First-principles data

At the PBE level, GaAlSb2 [R3m] shows a cell volume per atom of 30 A^3/atom.
According to PET-OMat-S (machine-learned potential), CoAuAg6In4 intermetallic [#8] has a ΔEf of 0.0 eV per atom.